{"compound": "Ga2 Si2 Te5", "space_group": "F-43m, No. 216", "method": "GGA-PBE", "formation energy per atom [eV atom⁻¹]": -0.15}
{"compound": "Co1 K1 O6 Si2", "space_group": "C2/c, No. 15", "system": "spin-restricted", "method": "r²SCAN", "formation energy per atom [eV atom⁻¹]": -2.36}
{"compound": "ZrMn", "space_group": "P4/mmm", "method": "r²SCAN", "formation energy per atom [eV atom⁻¹]": 0.00}
{"compound": "C1 Fe1 Mn1", "space_group": "P2/m, No. 10", "method": "r²SCAN", "formation energy per atom [eV atom⁻¹]": 0.04}
{"compound": "Ru3IrSi2", "space_group": "P4/mmm", "method": "GGA-PBE", "formation energy per atom [eV atom⁻¹]": -0.37}
{"compound": "F6 Pt1 Sr1 Xe2", "space_group": "Fm-3m, No. 225", "method": "r²SCAN", "formation energy per atom [eV atom⁻¹]": -1.96}
{"compound": "P4 Ru1 Si2", "space_group": "P1, No. 1", "method": "r²SCAN", "formation energy per atom [eV atom⁻¹]": -0.45}
{"compound": "Na7 Pb5 Pd3", "space_group": "P31m, No. 157", "method": "r²SCAN", "formation energy per atom [eV atom⁻¹]": -0.24}